At the DFT-r2SCAN level, Mg$_3$Hg$_2$ZnSe$_6$ (#156) shows a m$_e$* of 0.10 m_e. According to DFT-PBEsol, BaSI (#71) has a m$_e$* of 0.77 m_e. According to AM05, KLiTlSb (#160) (remark: doubtful: the gap is so narrow that the bands may be inverted) has a m$_e$* of 0.27 m_e. At the DFT-PBEsol level, HgIn$_2$Te$_2$Se$_2$ (#3) shows a m$_e$* of 0.07 m_e. According to DFT-r2SCAN, Lu$_2$Zr$_2$O$_7$ (#12) has a m$_e$* of 0.50 m_e. According to DFT-PBEsol, LiCaAs (P-6m2) (remark: doubtful: the gap is so narrow that the bands may be inverted) has a m$_e$* of 0.59 m_e. According to DFT-PBEsol, In2Ga3P5 (R3m) has a m$_e$* of 0.11 m_e. According to DFT-PBEsol, Cs$_2$Au$_2$Zn$_2$TeSe$_3$ (#8) has a m$_e$* of 0.27 m_e. According to rev-vdW-DF2, rhombohedral CaHgI2 (R-3m) has a m$_e$* of 0.87 m_e. According to DFT (LDA), Bi$_2$As$_3$P$_3$S$_{12}$ (#6) has a m$_e$* of 0.28 m_e. At the DFT-r2SCAN level, CdMg$_2$SO$_2$ (#8) shows a m$_e$* of 0.25 m_e. According to LAK, Ca$_2$PtH$_4$ (#139) has a m$_e$* of 0.22 m_e. At the optB88-vdW level, Sr$_4$SeSBr$_4$ (#12) shows a m$_e$* of 0.30 m_e. According to DFT-r2SCAN, NaSrCaInBr$_6$ (#146) has a m$_e$* of 0.85 m_e. According to LDA (VWN), CsLi$_2$P (#166) has a m$_e$* of 0.23 m_e. According to GFN1-xTB (tight binding), CuAg3Br4 (P-43m) has a m$_e$* of 0.60 m_e. At the PBEsol+D3(BJ) level, triclinic GaPS2TeSe (P1, triclinic) shows a m$_e$* of 0.85 m_e. At the TASK level, AgScGeO4 (I-4) shows a m$_e$* of 0.65 m_e. At the DFT-PBEsol level, MgCdZn$_2$Te$_4$ (#160) shows a m$_e$* of 0.09 m_e. According to DFT-r2SCAN, Ca2CdSO6 (R-3) has a m$_e$* of 0.48 m_e. At the GAM level, Rb3Sc2AlSb3H3 (R3) (remark: doubtful) shows a m$_e$* of 1.30 m_e. At the TASK level, Mg$_2$CdZnO$_4$ (#121) shows a m$_e$* of 0.33 m_e. At the DFT-PBEsol level, Sr$_6$Te$_4$SSe (#12) (remark: doubtful) shows a m$_e$* of 0.37 m_e. According to r2SCAN+D3(BJ), Mg$_2$AsPSe$_6$ (#146) has a m$_e$* of 0.60 m_e.